Computed values

Calculations on Sc3TiIn4 (I4/mmm) with PBEsol yield a magnetization M of 0.29 Bohr magnetons per atom.

Calculations on La2CoGe (R3m) with r2SCAN yield a D(E) averaged from about 0.2 eV below to about 0.2 eV above E<sub>F</sub> of 0.884 states/eV per atom and a mean carrier speed at the Fermi energy of 2.229 10⁵ m/s.

Calculations on Nb<sub>4</sub>PdAg (#65) with rMS-RPBEl yield a mean atomic volume of 17.0 A^3/atom.

With HSE06, we obtain for CaYZn (I4mm) a wavenumber of the lowest-lying optical phonon at the Brillouin zone centre (negative if imaginary) of 119.9 cm^-1.

Calculations on TaNiGe (#186) with PBEsol yield an elastic stiffness coefficient c<sub>33</sub> of 277.8 GPa, an elastic stiffness coefficient c<sub>44</sub> of 93.99 GPa, a direction-averaged ω<sub>p</sub> of 2.719 eV, a ħω_p,ab of 1.480 eV, a c-axis unscreened plasma energy of 4.219 eV and a ρ<sub>0λ</sub> averaged over transport directions of 21.97 10⁻¹⁶ Ω m².

With LDA, we obtain for ScSi<sub>2</sub> (#63) a D(E) averaged from about 0.2 eV below to about 0.2 eV above E<sub>F</sub> of 0.362 states/eV per atom.

Calculations on Ta<sub>3</sub>In (#223) with MACE-MPA-0 (machine-learned potential) yield a formation energy from the elements of 0.14 eV atom⁻¹.

With BEEF-vdW, we obtain for body-centered cubic Ta (under uniaxial strain of +2% in the [001] direction, other dimensions fixed) an in-plane ρλ product of 4.374 10⁻¹⁶ Ω m², a ρ<sub>0λ</sub> along c of 4.593 10⁻¹⁶ Ω m², a strain energy E<sub>s</sub> of 5.206 meV/atom and a uniaxial stress σ (positive in tension) of 4.753 GPa.